r²SCAN+rVV10 gives Bi7O6S2F5 in I4mm a ρ of 8.83 g/cm^3 and a cohesive energy of the solid of 3.96 eV atom⁻¹.
DFT (r2SCAN) gives Ra4BiAsO in P4/nmm a ρ of 7.13 g/cm^3, an E_compound − E_competing phases of 44 meV atom⁻¹ and a cohesive energy of the solid of 3.50 eV atom⁻¹.
DFT-PBE predicts that Na2(OH)I in P21/m has a ρ of 2.58 g/cm^3, an E_compound − E_competing phases of 22 meV atom⁻¹ and a cohesive energy of the solid of 3.06 eV atom⁻¹.
DFT (r2SCAN) predicts that AgPbF4 in I4/mcm has a ρ of 6.83 g/cm^3, an E_compound − E_competing phases of -15 meV atom⁻¹ and a cohesive energy of the solid of 3.50 eV atom⁻¹.
DFT (r2SCAN) predicts that LiPd in P-6m2 has a ρ of 6.86 g/cm^3, a cohesive energy of the solid of 3.25 eV atom⁻¹ and a density of states at the Fermi energy of 0.27 per eV per atom.
DFT (r2SCAN) gives Lu2Ru3Si5 in Ibam a ρ of 8.36 g/cm^3, an E_compound − E_competing phases of -46 meV atom⁻¹, a cohesive energy of the solid of 5.94 eV atom⁻¹ and a density of states at the Fermi energy of 0.14 per eV per atom.
DFT (r2SCAN) predicts that Ti3TaC4 in Pm-3m has a ρ of 7.43 g/cm^3, an E_compound − E_competing phases of 0 meV atom⁻¹, a cohesive energy of the solid of 7.52 eV atom⁻¹ and a density of states at the Fermi energy of 0.21 per eV per atom.
As measured, Ag2F (P-3m1) has a density of 8.57 g/cm³. hybrid DFT (HSE06) predicts that anti-CdI2-type Ag2F has a ρ of 8.47 g/cm^3 and an E_compound − E_competing phases of -30 meV atom⁻¹.
r²SCAN+U predicts that Sr2CoO3Cl in P21/m has a ρ of 4.80 g/cm^3 and an E_compound − E_competing phases of -18 meV atom⁻¹.
DFT (r2SCAN) predicts that Zr3Ti2PtSn3 in P63/mcm has a ρ of 8.26 g/cm^3, a cohesive energy of the solid of 5.29 eV atom⁻¹ and a density of states at the Fermi energy of 0.648 per eV per atom.
DFT (r2SCAN) predicts that Ti3Pt3BeSb2 in P3m1 has a ρ of 9.67 g/cm^3 and a cohesive energy of the solid of 5.20 eV atom⁻¹.
In the lab, MnV2O4 (cubic spinel, Fd-3m) shows a density of 4.76 g/cm³ (pycnometry). r²SCAN+U+rVV10 gives MnV2O4 in I41/amd a ρ of 4.76 g/cm^3 and an E_compound − E_competing phases of -55 meV atom⁻¹.